formula & case & functional & remark & result \\
\hline
0.5 ML O(3-fold hollow)/W(110)-(2×1) & C atom (in C2H5Zn; bonded to 3 H and C) of the adsorbed product of the step ZnEt2 → ZnEt* + Et*, surface coverage 0.88 nm⁻² & PBEsol ΔSCF on r²SCAN+rVV10 geometries & its lab check passed, but had no case like this; the product may have lower forms & C 1s BE (vs. E$_{F}$, one-point calibration to experiment) 284.30 eV \\
clean bixbyite In$_{2}$O$_{3}$(111) surface & C atom (bonded to 3 H and Si; C-Si 1.86 Å) of intact adsorbed SiMe3(NMe2), surface coverage 0.56 nm⁻² & r²SCAN ΔSCF on r²SCAN+rVV10 geometries & its lab check passed, but had no case like this & C 1s binding energy (referenced to the vacuum level of the adsorbate-free surface, calibrated to one measured line) 289.17 eV \\
bare zinc-blende ZnS(110) & C atom (bonded to 2 C and N) of intact adsorbed aniline, surface coverage 0.82 nm⁻² & PBEsol ΔSCF on r²SCAN+rVV10 geometries & its lab check passed, but had no case like this & C 1s binding energy (referenced to the vacuum level of the adsorbate-free surface, calibrated to one measured line) 291.34 eV \\
non-crystalline SiO$_{2}$ carrying 4.1 OH per nm² of surface & C atom (in a molecule with no bond to the surface; bonded to 3 H and N) of intact adsorbed MeNH2, surface coverage 0.69 nm⁻² & HSE06 ΔSCF on r²SCAN+rVV10 geometries & its lab check passed, but had no case like this; one small patch, and a learned potential made the glass; the surface is metastable, as it has a lower form & C 1s binding energy (referenced to the vacuum level of the adsorbate-free surface, calibrated to one measured line) 291.76 eV \\
amorphous Si3N4 with 4.3 NH2 and 4.3 NH per nm² & C atom (in a molecule with no bond to the surface; bonded to 3 H and N; one of 2 alike) of intact adsorbed SiMe3(NMe2), coverage 0.86 per nm² & r²SCAN ΔSCF on r²SCAN+rVV10 geometries & its lab check passed, but had no case like this; one small patch, and a learned potential made the glass; the surface is metastable, as it has a lower form & C 1s binding energy (referenced to the vacuum level of the adsorbate-free surface, calibrated to one measured line) 290.21 eV \\
amorphous Al$_{2}$O$_{3}$ with a surface fluorine density of 7.2 nm⁻² & C atom (bonded to 3 C and Pt) of intact adsorbed Pt(MeCp)Me3, surface coverage 0.90 nm⁻² & r²SCAN ΔSCF on r²SCAN+rVV10 geometries & its lab check passed, but had no case like this; one small patch, and a learned potential made the glass; the surface is metastable, as it has a lower form & C 1s binding energy (referenced to the vacuum level of the adsorbate-free surface, calibrated to one measured line) 291.31 eV \\
bare TiO$_{2}$ anatase (101) surface & C atom (bonded to O and Mo; one of 6 alike) of intact adsorbed Mo(CO)6, surface coverage 0.86 nm⁻² & PBEsol ΔSCF on r²SCAN+rVV10 geometries & its lab check passed, but had no case like this & C 1s binding energy (referenced to the vacuum level of the adsorbate-free surface, calibrated to one measured line) 293.13 eV \\
La$_{2}$O$_{3}$(0001) (hexagonal phase, clean surface) & C atom (bonded to 3 H and N; one of 2 alike) of intact adsorbed SiMe3(NMe2), surface coverage 0.83 nm⁻² & r²SCAN ΔSCF on r²SCAN+rVV10 geometries & its lab check passed, but had no case like this; a little less sure, as it converged slowly & C 1s binding energy (referenced to the vacuum level of the adsorbate-free surface, calibrated to one measured line) 290.47 eV \\
clean Ir(111) & C atom (in C5H7O2; bonded to 3 H and C; one of 2 alike) of the adsorbed product of the step Cu(acac)2 → Cu(acac)* + acac*, surface coverage 0.98 nm⁻² & r²SCAN ΔSCF on r²SCAN+rVV10 geometries & its lab check passed, but had no case like this; the product may have lower forms & C 1s BE (vs. E$_{F}$, one-point calibration to experiment) 284.82 eV \\
bare TiN(100) & C atom (bonded to 3 H and Zn; one of 2 alike) of intact adsorbed ZnMe2, coverage 0.86 per nm² & RPBE ΔSCF on r²SCAN+rVV10 geometries & its lab check passed, but had no case like this; the hole is probably overscreened in this small cell & C 1s BE (vs. E$_{F}$, one-point calibration to experiment) 284.44 eV \\
Si(100)-(2×1):F with F–Si–Si–F dimers & C atom (in C5H2F6O2; bonded to H and 2 C) of reacted hexafluoroacetylacetone (enol) (inserted into a surface Si-Si bond), surface coverage 0.85 nm⁻² & r²SCAN ΔSCF on r²SCAN+rVV10 geometries & its lab check passed, but had no case like this; other products may be lower & C 1s binding energy (referenced to the vacuum level of the adsorbate-free surface, calibrated to one measured line) 290.37 eV \\
clean (-111) face of ZrO$_{2}$ in the monoclinic phase & C atom (bonded to 3 H and C) of intact adsorbed EtCOOH, surface coverage 0.75 nm⁻² & HSE06 ΔSCF on r²SCAN+rVV10 geometries & its lab check passed, but had no case like this; at best metastable, as a reacted form is lower; a bond of the surface opens & C 1s binding energy (referenced to the vacuum level of the adsorbate-free surface, calibrated to one measured line) 289.75 eV \\
bare C54-TiSi2(001) & C atom (bonded to 3 H and O) of intact adsorbed SiMe3(OMe), coverage 0.64 per nm² & RPBE ΔSCF on r²SCAN+rVV10 geometries & its lab check passed, but had no case like this; the thin slab distorts; the surface is metastable, as it has a lower form; at best metastable, as a reacted form is lower; a bond of the surface opens & C 1s BE (vs. E$_{F}$, one-point calibration to experiment) 286.96 eV \\
p(2×2) asymmetric-dimer phase of clean Si$_{0.5}$Ge$_{0.5}$(100) & C atom (bonded to 2 H, O and C) of intact adsorbed EtOH, surface coverage 0.82 nm⁻² & PBEsol ΔSCF on r²SCAN+rVV10 geometries & one random arrangement of the alloy; less sure, as electrons probably drifted into a level that the hole pulls down & C 1s binding energy (referenced to the vacuum level of the adsorbate-free surface, calibrated to one measured line) 291.96 eV \\
Pt(111)-(2×2) with 0.25 ML of O in fcc sites & C atom (in C5H4N; bonded to H and 2 C; 3.7 Å above the adsorbate-free surface's top heavy atom) of reacted pyridine (split into C5H4N (on O and Pt) and H (on Pt)), surface coverage 0.94 nm⁻² & r²SCAN ΔSCF on r²SCAN+rVV10 geometries & its lab check passed, but had no case like this; other products may be lower & C 1s BE (vs. E$_{F}$, one-point calibration to experiment) 284.31 eV \\
hydroxylated wurtzite-phase ZnO(10-10) carrying 3.0 terminal and 3.0 bridging OH with 3.0 co-adsorbed H$_{2}$O per nm² & C atom (in C5H7O2; bonded to 3 H and C; one of 2 alike) of reacted acetylacetone (enol) (split into C5H7O2 (on Zn) and H (on O)), surface coverage 0.75 nm⁻² & PBEsol ΔSCF on r²SCAN+rVV10 geometries & other products may be lower & C 1s binding energy (referenced to the vacuum level of the adsorbate-free surface, calibrated to one measured line) 289.87 eV \\
Ru(0001) with 1 ML of H in fcc sites & C atom (bonded to 3 H and N) of intact adsorbed MeNH2, surface coverage 0.99 nm⁻² & r²SCAN ΔSCF on r²SCAN+rVV10 geometries & its lab check passed, but had no case like this & C 1s BE (vs. E$_{F}$, one-point calibration to experiment) 285.91 eV \\
clean Rh(111) & C atom (in C5H4; bonded to H and 2 C, and to Rh of the surface; one of 4 alike) of the adsorbed product of the step C5H5* → C5H4* + H* (earlier: Cp is adsorbed alone), surface coverage 1.01 nm⁻² & r²SCAN ΔSCF on r²SCAN+rVV10 geometries & its lab check passed, but had no case like this; the product may have lower forms & C 1s BE (vs. E$_{F}$, one-point calibration to experiment) 283.73 eV \\
bare, distorted (100) surface of cubic TaN & C atom (in C3H9Si; bonded to 3 H and Si; one of 3 alike) of reacted SiMe3(OMe) (split into C3H9Si (on N) and CH3O (on Ta)), surface coverage 0.65 nm⁻² & RPBE ΔSCF on r²SCAN+rVV10 geometries & its lab check passed, but had no case like this; the thin slab distorts; the surface is metastable, as it has a lower form; the slab is probably too thin, so it may be 0.4 eV off; other products may be lower & C 1s BE (vs. E$_{F}$, one-point calibration to experiment) 285.06 eV \\
clean Cu(111) & C atom (bonded to H and 2 C; one of 2 alike) of intact adsorbed ScCp3, surface coverage 1.14 nm⁻² & RPBE ΔSCF on r²SCAN+rVV10 geometries & its lab check passed, but had no case like this; partly dissociated, with a bond stretched by over 18% & C 1s BE (vs. E$_{F}$, one-point calibration to experiment) 284.20 eV \\
bare Mo(110) & C atom (bonded to 3 H and C; one of 2 alike) of intact adsorbed HNEt2, coverage 0.89 per nm² & RPBE ΔSCF on r²SCAN+rVV10 geometries & its lab check passed, but had no case like this & C 1s BE (vs. E$_{F}$, one-point calibration to experiment) 285.05 eV \\
clean InP(110) & C atom (bonded to 3 H and N; one of 6 alike) of intact adsorbed HfCp(NMe2)3, surface coverage 0.68 nm⁻² & r²SCAN ΔSCF on r²SCAN+rVV10 geometries & its lab check passed, but had no case like this & C 1s binding energy (referenced to the vacuum level of the adsorbate-free surface, calibrated to one measured line) 291.15 eV \\
bare Co(0001) & C atom (bonded to H and 2 C; one of 2 alike) of intact adsorbed CoCp2, coverage 1.19 per nm² & r²SCAN ΔSCF on r²SCAN+rVV10 geometries & its lab check passed, but had no case like this; partly dissociated, with a bond stretched by over 18%; at best metastable, as a reacted form is lower & C 1s BE (vs. E$_{F}$, one-point calibration to experiment) 284.12 eV \\
clean (11-20) surface of the 4H polytype of SiC & C atom (bonded to H and 2 C; one of 2 alike) of intact adsorbed aniline, surface coverage 0.93 nm⁻² & r²SCAN ΔSCF on r²SCAN+rVV10 geometries & - & C 1s binding energy (referenced to the vacuum level of the adsorbate-free surface, calibrated to one measured line) 289.69 eV; C 1s binding energy shift relative to the substrate peak 1.88 eV; initial-state contribution to the C 1s core-level shift relative to the substrate peak 1.08 eV; final-state term of ΔE$_{B}$(C 1s) relative to the substrate peak 0.80 eV \\